Ti₂BiKO₆ (space group R3) was studied in HSE06, where its calculated smallest direct gap equals 4.20 eV and its density ρ equals 5.90 g cm⁻³. In the lab, K0.5Bi0.5TiO3 (alloy, P4mm) shows an optical gap of 3.01 eV (ceramic, direct-gap Tauc plot, UV-visible Tauc plot). In the lab, K0.5Bi0.5TiO3 (alloy, tetragonal, P4mm) shows a density of 5.77 g/cm³ (ceramic, 298 K, X-ray density, powder XRD Rietveld).